Calculations on O substituting for N (next to 2 Hf, 2 Ti and 2 V) in Hf2Ti3VN6 (Pm) (1 in 12) with PBEsol+DMFT yield a largest lasting moment of a d shell in the paramagnet of 2.173 μB and a largest instantaneous moment of a d shell of 2.547 μB.

Calculations on an Al-on-Zn substitution (Al_Zn) (site 2 of 2) in ordered Mg0.25Hg0.25Zn0.5Te (R3m, rhombohedral) (substituted fraction x = 1/8) with DFT-r2SCAN yield a substitution energy of 1.1 eV.

With r2SCAN+SOC, we obtain for the Pt2YSrP2 (11-20) surface (P-3m1, trigonal) (d_slab = 4.1 Å) (remark: doubtful: it includes the strain energy of another functional's geometry) a surface energy of 1.3 J/m².

With PET-OMat-S (machine-learned potential), we obtain for RuFeIrSi (F-43m) a longitudinal speed of sound in a polycrystal of 5.508 km/s, a transverse speed of sound in a polycrystal of 2.712 km/s and an elastic Debye temperature of 384.9 K.